Q: What does GGA-PBEsol give for CdKLiO₂ (C2/m, monoclinic)?
A: The B_0 is 53 GPa.